First-principles data

formula & case & theory & remark & Gibbs energy of activation at 25 °C taken as the largest increase from the reactants or any preceding minimum [kJ/mol] & log10(k_Eyring/s⁻¹) per bond at 25 °C in pure water \\
\hline
aqueous cleavage of the Si-Si bond of Si(OSiH3)3-SiH3 (a cluster model of silicon under its native oxide) by water & 3 further explicit waters, in pure water, associative path & ωB97M-V/C-PCM//B3LYP-D4 & this method missed its lab check & 122.9 & -8.7 \\